Q: What does rev-vdW-DF2//r2SCAN+rVV10 give for the reaction HfCp2Me2 → C12H15Hf* + H* (by C-H scission; HfCp2Me2 = bis(cyclopentadienyl)dimethylhafnium) at a full inhibitor layer of trimethoxy(propyl)silane (bound by Si(nPr)(OMe)3 → SiC6H15O3* + ½ H2; 1.9 per nm²) on clean Ru(0001) surface (1.57 nm² cell) (remark: not checked against measurements; an unconfirmed saddle; the inhibitors move aside, over an unknown barrier)?
A: The apparent barrier (transition state vs. separated reactants) is 0.90 eV, the reaction barrier from the adsorbed state is 1.47 eV and the ΔE$_{TS}$, inhibited minus uninhibited surface, each at its best site is 1.93 eV.

Task: estimate the r2SCAN+rVV10 result for the reaction N-H* + MoF6 → N-MoF5* + HF on NH-functionalized TiN(111) with all sites of the next N plane taken by NH (0.93 nm² cell) (remark: this method missed its lab check on barriers).
Answer: apparent barrier (transition state vs. separated reactants) -0.45 eV

Q: What does transition-state theory on optB88-vdW//r2SCAN+rVV10 give for the reaction C2H5S2* → C2H5S* + S* at a full inhibitor layer of 1,2-ethanedithiol (bound by ethanedithiol → C2H5S2* + ½ H2; 3.4 per nm²) on clean W(110) surface (1.48 nm² cell) (remark: r2SCAN+rVV10 missed its lab check on layers' densities and losses; the products may lie far above their lowest places; with estimated vibrations)?
A: The log k$_{b}$ (base 10, backward reaction, s⁻¹) at 250 °C is 3.8.

Task: estimate the rev-vdW-DF2//r2SCAN+rVV10 result for the reaction O-[C3H9Si]* + Ta(NtBu)(NMe2)3 → O-Ta(NtBu)(NMe2)2* + [C3H9Si]NMe2 (Ta(NtBu)(NMe2)3 = (tert-butylimido)tris(dimethylamido)tantalum) at a full inhibitor layer of (dimethylamino)trimethylsilane (bound by SiMe3(NMe2) + H* → SiC3H9* + C2H7N; 2.8 per nm²) on non-crystalline SiO$_{2}$ with 4.1 surface OH groups per square nanometer (1.45 nm² cell) (remark: not checked against measurements; from a constrained structure, not a true saddle; one patch of a glass that a learned potential made; the slab has a lower form).
Answer: apparent barrier (transition state vs. separated reactants) 2.08 eV and reaction barrier from the adsorbed state 2.68 eV

Task: estimate the transition-state theory on rev-vdW-DF2//r2SCAN+rVV10 result for the reaction [C6H4N3]* + Ru(tmm)(CO)3 → [C6H4N3]Ru(tmm)(CO)2* + CO (Ru(tmm)(CO)3 = tricarbonyl(trimethylenemethane)ruthenium) at a full inhibitor layer of benzotriazole (bound by benzotriazole → C6H4N3* + ½ H2; 4.7 per nm²) on clean Cu(111) surface (1.48 nm² cell, gas at 10 Pa) (remark: not checked against measurements; from a constrained structure, not a true saddle; with estimated vibrations).
Answer: log10 of the surface reaction rate constant relative to the adsorbed state, k in s⁻¹, T = 250 °C -28.4

Task: estimate the rev-vdW-DF2//r2SCAN+rVV10 result for the reaction acetone → acetone* (bound by its C and its O, with one of the surface's OH pulled off it and onto the C in the product's settled form) on amorphous Al2O3 with 7.2 OH per nm² (1.11 nm² cell) (remark: r2SCAN+rVV10 missed its lab check on barriers; a lower path may exist; one patch of a glass that a learned potential made; the slab has a lower form).
Answer: apparent barrier (transition state vs. separated reactants) 0.07 eV

Task: estimate the optB88-vdW//r2SCAN+rVV10 result for the reaction F* + HfCl4 → Cl* + HfFCl3 on amorphous HfO2 with 6.7 F per nm² (1.19 nm² cell) (remark: r2SCAN+rVV10 missed its lab check on barriers; includes a rearrangement of the surface; one patch of a glass that a learned potential made; the saddle may be that of another motion; the slab has a lower form).
Answer: reaction barrier from the adsorbed state 0.60 eV

Q: What does rev-vdW-DF2//r2SCAN+rVV10 give for the reaction MoO2(acac)2 → MoC10H14O5* + O* (MoO2(acac)2 = bis(acetylacetonato)dioxomolybdenum) on H/Si(100)-(2×1) at one H per dimer atom (2.36 nm² cell) (remark: r2SCAN+rVV10 missed its lab check on barriers)?
A: The reaction barrier from the adsorbed state is 0.56 eV and the apparent barrier (transition state vs. separated reactants) is -0.19 eV.

Task: estimate the ωB97M-V//r2SCAN+rVV10 result for the reaction N-H* + HfCl4 → N-HfCl3* + HCl on β-Si$_{3}$N$_{4}$(0001) slab with surface densities of 6.0 nm⁻² for Cl and 6.0 nm⁻² for NH (1.50 nm² cell) (remark: not checked against measurements).
Answer: ΔE$_{rxn}$ (separated reactants → adsorbed products) 1.59 eV, reaction energy to the fully separated products, referenced to the separated reactants 1.75 eV and gaseous product desorption energy 0.16 eV